Simulation summary

When Ir(cyclo[CCHCHCHCH])(cod)* → Ir(cod)* + cyclo[CCHCHCHCH]* on Ir(111) (cod: 1,5-cyclooctadiene) is calculated with harmonic transition-state theory on rev-vdW-DF2 (remark: this method missed its lab check on barriers; the saddle has no imaginary mode on a rigid slab), the log10 k_fwd (s⁻¹) at 200 °C is 6.7, the log10 k_fwd (s⁻¹) at 300 °C is 7.9, the log10 k_fwd (s⁻¹) at 400 °C is 8.7 and the log10 k_b (s⁻¹ per site, unit coverages) at 300 °C is 11.5.
When the Ni interstitial in zinc blende GaAs (total spin moment of 1 μB in the +1 charge state and 0 μB in the 0 charge state, with a metastable structure in the 0 charge state) is calculated with HSE06 (remark: such energies were too low in their lab check), the vertical emission energy for radiative capture of an electron by the defect in charge state +1 is 0.05 eV, the optical ionization energy (vertical) for electron detrapping from charge 0 is 0.89 eV, the E_em^vert (h⁺ capture, initial q = 0) is 0.46 eV and the vertical valence-band-to-defect transition energy, initial charge +1 is 1.30 eV.